First-principles data

PBEsol, on the structure from HSE06 predicts that cubic Pt2Y2O7 [Fd-3m] has an electronic permittivity in PBEsol of 6.89.

PBEsol, on the structure from r²SCAN+U predicts that Gd2HgO4 [C2/m] has an electronic permittivity in PBEsol of 5.05.

PBEsol, on the structure from r²SCAN+U gives Mn2Ti3O8 [C2/m] an electronic permittivity in PBEsol of 6.73.

PBEsol, on the structure from r²SCAN predicts that zircon-type gadolinium vanadate has an electronic permittivity in PBEsol of 4.46.

PBEsol, on the structure from r²SCAN gives Mg3MnTe4 [I-42m] an electronic permittivity in PBEsol of 6.25.

PBEsol, on the structure from r²SCAN0 predicts that FeSi-type ruthenium monosilicide has an electronic permittivity in PBEsol of 44.63.

PBEsol, on the structure from r²SCAN predicts that cubic Gd3Ga5O12 (gadolinium gallium garnet) [Ia-3d] has an electronic permittivity in PBEsol of 4.38.